Simulation summary

Within SevenNet-0 (machine-learned potential), HfSn2SiO8 (Pmmn) is found to have a formation energy of -2.31 eV/atom.
Within MS-PBEl, TiSnVS6 (P-31c) (remark: doubtful: it includes the strain energy of another functional's geometry) is found to have a formation energy of -0.73 eV/atom.
Within r2SCAN+rVV10, intermetallic NiAgCu5 (R3m) (remark: doubtful: it includes the strain energy of another functional's geometry) is found to have a formation energy of 0.11 eV/atom.
niobium phosphide (Nb3P4) (Immm) was studied in OFR2, where its formation energy equals -0.25 eV/atom.
Within r²SCAN, bismuth hafnium oxide (Bi12HfO20) (I23) is found to have a formation energy of -1.53 eV/atom.
CaTl2Bi2 (I4/mmm) was studied in PBEsol, where its formation energy equals -0.24 eV/atom.
Within PET-MAD-S 1.6 (machine-learned potential), ordered Hg0.4Cd0.6Te (R3m) is found to have a formation energy of -0.43 eV/atom.
rubidium copper cobalt telluride (RbCuCoTe2) (I-4m2) was studied in TPSS (remark: doubtful: it includes the strain energy of another functional's geometry), where its formation energy equals -0.26 eV/atom.
Within PET-OMat-S (machine-learned potential), intermetallic Cu3Ni (P4/mmm) is found to have a formation energy of 0.01 eV/atom.
Ta2MoSe2Te4 (P3m1) was studied in LDA (remark: doubtful: it includes the strain energy of another functional's geometry), where its formation energy equals -0.38 eV/atom.
Within HSE06, molybdenum chromium titanium nitride (Mo2CrTiN4) (P-3m1) is found to have a formation energy of -0.60 eV/atom.
niobium palladium silicide (NbPd5Si) (P4/mmm) was studied in r²SCAN, where its formation energy equals -0.51 eV/atom.